First-principles data

compound	space group	method	result
CaZnAl$_2$	R$\bar{3}$m	PET-OMAD-S (machine-learned potential)	elastic modulus C$_{44}$ 29.60 GPa; ν$_{VRH}$ 0.236; longitudinal sound velocity v$_l$ (polycrystalline) 5.235 km s⁻¹; shear sound speed (polycrystalline) 3.077 km s⁻¹; Debye temperature derived from elastic moduli 365.1 K
TaAuAl	P4/nmm	PET-OMat-S (machine-learned potential)	elastic modulus C$_{44}$ 45.90 GPa; ν$_{VRH}$ 0.372; longitudinal sound velocity v$_l$ (polycrystalline) 3.830 km s⁻¹; shear sound speed (polycrystalline) 1.730 km s⁻¹; Debye temperature derived from elastic moduli 224.2 K
BaPdCuSi	R3m	PET-MAD-S 1.6 (machine-learned potential)	elastic modulus C$_{44}$ 13.24 GPa; ν$_{VRH}$ 0.329; longitudinal sound velocity v$_l$ (polycrystalline) 3.873 km s⁻¹; shear sound speed (polycrystalline) 1.954 km s⁻¹; Debye temperature derived from elastic moduli 232.1 K
TiAuZn$_2$	P4/mmm	SevenNet-0 (machine-learned potential)	elastic modulus C$_{44}$ 31.22 GPa; ν$_{VRH}$ 0.374
MgScCu2	Fm-3m	HSEsol	elastic modulus C$_{44}$ 50.74 GPa; ν$_{VRH}$ 0.302; longitudinal sound velocity v$_l$ (polycrystalline) 5.166 km s⁻¹; shear sound speed (polycrystalline) 2.749 km s⁻¹; Debye temperature derived from elastic moduli 363.4 K
BaMgAu2Zn2	P-3m1	MACE-MPA-0 (machine-learned potential)	elastic modulus C$_{44}$ 17.59 GPa; ν$_{VRH}$ 0.313; longitudinal sound velocity v$_l$ (polycrystalline) 3.049 km s⁻¹; shear sound speed (polycrystalline) 1.592 km s⁻¹; Debye temperature derived from elastic moduli 186.1 K
PbZnSSe	P3m1	PET-OMAD-S (machine-learned potential)	elastic modulus C$_{44}$ 24.43 GPa; ν$_{VRH}$ 0.305; longitudinal sound velocity v$_l$ (polycrystalline) 3.521 km s⁻¹; shear sound speed (polycrystalline) 1.865 km s⁻¹; Debye temperature derived from elastic moduli 213.0 K
Ti5WAu2	P-4m2	PET-OMat-S (machine-learned potential)	elastic modulus C$_{44}$ 58.89 GPa; ν$_{VRH}$ 0.298; longitudinal sound velocity v$_l$ (polycrystalline) 4.958 km s⁻¹; shear sound speed (polycrystalline) 2.660 km s⁻¹; Debye temperature derived from elastic moduli 347.5 K